DFT results

| crystal | symmetry | system | theory | result |
|---|---|---|---|---|
| (001) orthorhombic NiSrSi surface | #62 | non-spin-polarized | r²SCAN | work function 2.52 eV |
| tetragonal Ti2Rb2As2H | #139 | - | r²SCAN+rVV10 | volume 22.0 A^3/atom |